First-principles data

Within BEEF-vdW, La6As2SbBiP2 (space group C2/m, No. 12) (remark: doubtful: it includes the strain energy of another functional's geometry) is found to have an E_form of -1.38 eV/atom. Within PET-MAD-S 1.6 (machine-learned potential), Ti at the Hf position in Hf4ZrN4 (space group I4/m, No. 87) (on 1 of 16 sublattice sites) is found to have a substitution energy E_sub of -0.08 eV. Within SevenNet-0 (machine-learned potential), a neutral W-on-Nb antisite in ZrNbW2N4 (space group P-6m2) (32-atom cell, from the pure elements) is found to have an E_form of 1.88 eV. Within r2SCAN, Eu2Rh2Al8Si3Ge (space group I4mm, No. 107) is found to have a net spin moment of 0.86 Bohr magnetons per atom. Within MS1, the (10-10) surface plane of potassium bismuth sulfide (KBiS2) (space group P-3m1, No. 164) (film 10.5 angstroms in thickness) is found to have an IP of 5.04 eV. Within r2SCAN, Ca3Pt2Rh2Ge4 (space group Immm, No. 71) is found to have an a-axis length of 4.163 Å, a unit cell dimension b of 4.203 Å and a lattice constant c of 24.79 Å. Within HSE06, neutral interstitial O in Ba3Ti2SnO9 (space group P-3m1, No. 164) (30-atom supercell, elemental reference states) (remark: doubtful: it includes the strain energy of another functional's geometry) is found to have an E_form of 1.89 eV. Within r2SCAN, Cd2SiGeP3As (space group P1, No. 1) is found to have an E_form of -0.21 eV/atom. Cd at the Lu position in LiLuC2O6 (space group R-3, No. 148) (on 1 of 4 sublattice sites) was studied in MVS, where its calculated largest eigenvalue gap in the neighborhood of the Fermi level equals 5.401 eV and its calculated HOMO-LUMO energy gap ΔEHL equals 0.000 eV. A neutral Bi-on-Sr antisite in SrCaAgBi (space group F-43m) (32-atom cell, from the pure elements) was studied in PET-OMat-S (machine-learned potential), where its E_form equals 2.03 eV. Nb at the Zr position (11-fold site) in Zr6AuBi2 (space group P31m, No. 157) (on 1 of 18 sublattice sites) was studied in r2SCAN+SOC, where its electronic DOS in a window of about ±0.4 eV centered on the Fermi energy equals 0.640 states/eV per atom. Within PBEsol, the Mg3ZnGa4(100) surface (space group Immm, No. 71) (film 6.0 angstroms in thickness) is found to have a surface energy γ of 0.69 J m⁻².